First-principles data

zinc diarsenide (ZnAs₂) in P4₃2₁2, tetragonal, Te substitutional on As (Te_As), site 8b at 0.0 0.98 0.87, in the growth that favours it most
functional: r2SCAN with HSE06 band edges
remark: further charges may be stable
formation energy with Fermi level in mid gap: 1.10 eV

hexagonal lanthanum sesquioxide in P3̄m1, trigonal, oxygen divacancy (V_O–V_O)
functional: HSE06
remark: v_O–v_O(+4) may not be converged
transition level above valence band (+4/+3): 3.16 eV
transition level below conduction band (+4/+3): 2.15 eV